Calculated properties

BaNiF₆ (space group R3̄m, rhombohedral) was studied in DFT (r2SCAN), where its heat of formation equals -2.78 eV atom⁻¹.
Cs2CaCdF6 (space group Fm-3m) was studied in DFT (r2SCAN), where its heat of formation equals -3.24 eV atom⁻¹.
Sc₂Si₄O₁₁ (space group C2/c, monoclinic) was studied in DFT (r2SCAN), where its heat of formation equals -3.26 eV atom⁻¹.
Within DFT (r2SCAN), Sr₂NiH₆ (space group Cmce, orthorhombic) is found to have a heat of formation of -0.53 eV atom⁻¹.
Within DFT (r2SCAN), Mo₃N₄ (space group Pnnm, orthorhombic) is found to have a heat of formation of -0.55 eV atom⁻¹.
α-TaO(PO₄) was studied in r2SCAN+rVV10, where its heat of formation equals -2.83 eV atom⁻¹.
Within r2SCAN+D4, WTe₂O₇ (space group Pmn2₁, orthorhombic) is found to have a heat of formation of -1.53 eV atom⁻¹.
Mg₃NiO₄ (space group R3̄m, rhombohedral) was studied in r2SCAN+U, where its heat of formation equals -2.60 eV atom⁻¹.
Rh3Sn2Ge (space group P-62m) was studied in DFT (r2SCAN), where its heat of formation equals -0.45 eV atom⁻¹.
Within DFT (r2SCAN), Si2B3O6N (space group R32) is found to have a heat of formation of -2.29 eV atom⁻¹.
Within DFT (r2SCAN), FeCoNiCu (space group Pmmm, orthorhombic) is found to have a heat of formation of 0.01 eV atom⁻¹.
Cs₂SrCdBiAs (space group P4/nmm, tetragonal) was studied in r2SCAN+rVV10, where its heat of formation equals -0.71 eV atom⁻¹.
Se₈S (space group C2, monoclinic) was studied in DFT (r2SCAN), where its heat of formation equals 0.01 eV atom⁻¹.
Within vdW-DF-cx, Ca₄Zn₂Te₃ (space group P3̄m1, trigonal) is found to have a heat of formation of -1.17 eV atom⁻¹.
Within r2SCAN+U+rVV10, MnV5Cl12 (space group P-3m1) is found to have a heat of formation of -1.62 eV atom⁻¹.
MoSeS (space group P-3m1) was studied in r2SCAN+rVV10, where its heat of formation equals -0.86 eV atom⁻¹.
LiTiO(PO4) (space group Pnma) was studied in r2SCAN+rVV10, where its heat of formation equals -2.88 eV atom⁻¹.
PdPb3Bi2 (space group P4/mmm) was studied in optB86b-vdW, where its heat of formation equals -0.09 eV atom⁻¹.
ErCuO₂ (space group P6₃/mmc, hexagonal) was studied in hybrid DFT (HSE06), where its heat of formation equals -2.56 eV atom⁻¹.
Within DFT (PBEsol), A15 Nb₃Sb is found to have a heat of formation of -0.34 eV atom⁻¹.
Fe₅O₆ (space group Cmc2₁, orthorhombic) was studied in r2SCAN+U, where its heat of formation equals -1.52 eV atom⁻¹.
Na₄SrBi₂ (space group Fd3̄m, cubic) was studied in HSE06+D3, where its heat of formation equals -0.62 eV atom⁻¹.
Nb3As2Te2 (space group R3m) was studied in optB86b-vdW, where its heat of formation equals -0.58 eV atom⁻¹.
MgPo (space group R-3m) was studied in DFT (r2SCAN), where its heat of formation equals -0.72 eV atom⁻¹.